## zinc-blende SiGe [F-43m], (110) surface, 15.7 Å film, hydrogen-capped
PBEsol results
distance between the film's outermost nuclei other than H: 13.69 Å
shortest distance between two atoms other than H: 2.389 Å

## half-Heusler ScAuSn (110) surface [F4̄3m], 6.9 Å film
LDA results
work function: 4.54 eV

## YGa₃O₆ [R3]
PBEsol results
remark: doubtful: it includes the strain energy of another functional's geometry
energy of mixing from Y2O3 and Ga2O3 in the R-3c structure: 44.23 meV/atom

## B19′ NiTi (010) surface, 6.0 Å film
PBEsol results
work function: 4.28 eV